DFT results

compound, symmetry, system, method, remark, surface energy per unit area [J/m²], expt.
PtCu, P-6m2, "(11-20) surface, 6.8 Å film", PET-MAD-S 1.6 (machine-learned potential), -, 2.04, -
sphalerite zinc telluride(110), -, 17.5 Å film, DFT (PBEsol), doubtful: it includes the strain energy of another functional's geometry, 0.34, "surface energy = 0.56 J/m² ((110) face, fracture energy, fracture experiments)"
MoPAs(010), Cmc21, 5.8 Å film, DFT (PBEsol), doubtful: it includes the strain energy of another functional's geometry, 1.23, -
WMoN2, I4mm, "(110) surface, 6.0 Å film", PET-OMat-S (machine-learned potential), -, 1.77, -
ordered Hf0.5Ti0.5Si2(010), Amm2, 5.4 Å film, DFT (PBE), doubtful: it includes the strain energy of another functional's geometry, 1.99, -
TiNbRu4Al2, R-3m, "(10-10) surface, 3.8 Å film", DFT (PBE), -, 2.65, -
Re2Cr(0001), P-3m1, 19.7 Å film, MACE-MPA-0 (machine-learned potential), -, 2.26, -
tin antimonide(100), I-4m2, 14.9 Å film, r2SCAN meta-GGA, doubtful: it includes the strain energy of another functional's geometry, 0.33, -
HfTiO4, P21/m, "(010) surface, 7.3 Å film", DFT (PBEsol), doubtful: it includes the strain energy of another functional's geometry, 0.68, -
In4AlP3Sb2(11-20), R3m, 6.4 Å film, PET-MAD-S 1.6+D3(BJ) (machine-learned potential), -, 0.75, -
TaW, Cmmm, "(100) surface, 11.1 Å film", DFT (PBEsol), doubtful: it includes the strain energy of another functional's geometry, 3.82, -
FeCoPd, I4mm, "(100) surface, 7.0 Å film", PET-OMat-S (machine-learned potential), -, 1.89, -
ferroelectric sodium nitrite(010), -, 5.4 Å film, PBEsol+D3(BJ), doubtful: it includes the strain energy of another functional's geometry, 0.47, -
Li5Bi(10-10), R32, 4.5 Å film, DFT (PBE), -, 0.45, -
α-lanthanum carbide(001), -, 9.8 Å film, r2SCAN meta-GGA, doubtful: it includes the strain energy of another functional's geometry, 0.90, -
delta1-molybdenum mononitride(11-20), -, 5.7 Å film, DFT (PBE), -, 1.84, -
NaTl-type LiZn(111), Fd-3m, 17.8 Å film, WC, doubtful: it includes the strain energy of another functional's geometry, 0.75, -
ordered Ga0.75Al0.25N(11-20), P3m1, 8.0 Å film, DFT (PBE), -, 1.77, -
LiF, Fm-3m, "(001) surface, 13.7 Å film", SevenNet-0+D3(BJ) (machine-learned potential), -, 0.59, "LiF (Fm-3m): surface energy = 0.34 J/m² (single crystal, solid-vapour)"
Na4H3F, P4/mmm, "(110) surface, 4.7 Å film", DFT (PBEsol), -, 0.24, -
BeCd4Se2Te3(010), Cm, 6.5 Å film, PET-OMAD-S (machine-learned potential), -, 0.31, -
Ti3MoN2(100), Imm2, 6.2 Å film, SevenNet-l3i5 (machine-learned potential), -, 1.72, -
NiTeSe(11-20), P3m1, 7.4 Å film, DFT (PBEsol), -, 0.79, -
In5P2As3, R3m, "(11-20) surface, 6.4 Å film", DFT-LDA, doubtful: it includes the strain energy of another functional's geometry, 0.74, -